Q: What does DFT (PBEsol) give for Sc diffusion along the [11̄00] symmetric tilt boundary with a (112̄2) boundary plane in hcp Ru (remark: the same calculation in r2SCAN missed its lab check)?
A: The energy difference between substitutional Sc and the most stable state of Sc there is 0.00 eV and the relative stability of the Sc_Ru–V_Ru pair (energy above the most stable Sc state there) is 1.63 eV.